Simulation summary

H interstitial in amorphous In-Al-Zn-O (In:Al:Zn = 3:1:2) by DFT-r2SCAN (remark: a learned potential made the glass; not checked against measurements; in r2SCAN it would probably ionise first at some sites) → standard deviation of the minimum single-jump activation energy across sites (H hopping among metals, charge -1) 0.39 eV
Cl_O defect in a-In-Ga-O (In/Ga = 1/1) by DD-PBE0 (remark: a learned potential made the glass; not checked against measurements; a lower hop is often missed; one hop doesn't show how mobile it is) → std. dev. over sites of the minimum single-hop Cl migration energy, charge state +1 0.69 eV
hydrogen interstitial (H_i) in amorphous In-Hf oxide with In:Hf = 5:1 by DFT-r2SCAN (remark: a learned potential made the glass; not checked against measurements) → standard deviation among sites of the lowest single-hop oxygen-to-oxygen proton hopping barrier, charge state +1 0.24 eV
an O vacancy holding two H in amorphous InGaZnO4 (cooled at 3 K/ps) by DD-PBE0 (remark: a learned potential made the glass; not checked against measurements; in r2SCAN it would probably ionise first at some sites) → site-to-site standard deviation of the minimum single-hop activation energy for 2 M–H → H2 (q = 0) 0.30 eV
Cl on O's site in amorphous In2O3 by HSE06 (relaxed in HSE06) (remark: a learned potential made the glass; not checked against measurements; a lower hop is often missed; one hop doesn't show how mobile it is) → std. dev. over sites of the minimum single-hop Cl migration energy, charge state +1 0.33 eV
Cl_O defect in a-In-Ga-O (In/Ga = 2/1) by DD-PBE0 (remark: a learned potential made the glass; not checked against measurements; a lower hop is often missed; one hop doesn't show how mobile it is) → std. dev. over sites of the minimum single-hop Cl migration energy, charge state +1 0.60 eV
O interstitial in amorphous In-Ga-Zn-O (In:Ga:Zn = 3:2:1) by DD-PBE0 (remark: a learned potential made the glass; not checked against measurements; it may sooner change its charge at most sites; a lower hop is often missed) → standard deviation over sites of the lowest single-hop barrier (charge 0, the O-O bond passes to another pair of O) 0.30 eV
interstitial Cl in amorphous In-Ga-Zn oxide (In:Ga:Zn = 1:1:4) by HISS (remark: a learned potential made the glass; not checked against measurements; a lower hop is often missed; one hop doesn't show how mobile it is) → std. dev. over sites of the minimum single-hop Cl migration energy, charge state -1 0.70 eV
fluorine interstitial (F_i) in amorphous In-Ga oxide with In:Ga = 1:2 by HSE06 (relaxed in HSE06) (remark: a learned potential made the glass; not checked against measurements; a lower hop is often missed; one hop doesn't show how mobile it is) → std. dev. over sites of the minimum single-hop F migration energy, charge state -1 0.40 eV
hydrogen interstitial (H_i) in amorphous Ga-Sn oxide with Ga:Sn = 1:1 by HSE06 (relaxed in HSE06) (remark: a learned potential made the glass; not checked against measurements; only 5 of 12 sites gave a value) → SD over sites of the lowest one-hop barrier from H on a metal to a hydroxyl, charge state -1 0.26 eV
hydrogen interstitial (H_i) in amorphous In-Ti oxide with In:Ti = 5:1 by HISS (remark: a learned potential made the glass; not checked against measurements; only 6 of 18 sites gave a value) → SD over sites of the lowest one-hop barrier from H on a metal to a hydroxyl, charge state -1 0.40 eV
oxygen vacancy (V_O) in amorphous indium gallium tin oxide with In:Ga:Sn = 4:1:1 by DFT-HSE06 (remark: a learned potential made the glass; not checked against measurements) → standard deviation across sites of the minimum activation energy for a single vacancy jump, in the +2 charge state 0.43 eV
interstitial Cl in amorphous In-Ga-Zn oxide (In:Ga:Zn = 5:1:3) by DFT-HSE06 (remark: a learned potential made the glass; not checked against measurements; a lower hop is often missed; one hop doesn't show how mobile it is) → std. dev. over sites of the minimum single-hop Cl migration energy, charge state -1 0.82 eV